Pd₇AgSe₂ (space group I4/mmm); DFT (r2SCAN); lightness (L*): 81; a*: 0.00; yellowness (b*): 3; C* value in CIELAB color space: 3
Sc₃NbAl₈ (space group R3m); DFT (r2SCAN); lightness (L*): 81; a*: 0.00; yellowness (b*): 2; C* value in CIELAB color space: 2
Y4CSeS2 (space group P2/m); DFT (r2SCAN); lightness (L*): 54; a*: -6; yellowness (b*): 0.00; C* value in CIELAB color space: 6
Pd5PbSi (space group P4/mmm); DFT (r2SCAN); lightness (L*): 83; a*: -2; yellowness (b*): 4; C* value in CIELAB color space: 4
Mg2Ni3IrSi4 (space group P-4m2); DFT (r2SCAN); lightness (L*): 81; a*: -5; yellowness (b*): 1; C* value in CIELAB color space: 5
HfCo₄In (space group F-43m); DFT (r2SCAN); lightness (L*): 81; a*: 2; yellowness (b*): 4; C* value in CIELAB color space: 4
VRuIr₆ (space group P4/mmm); DFT (r2SCAN); lightness (L*): 87; a*: 0.00; yellowness (b*): -1; C* value in CIELAB color space: 1
RhPdZnAl (space group P4mm); DFT (r2SCAN); lightness (L*): 76; a*: -1; yellowness (b*): 6; C* value in CIELAB color space: 6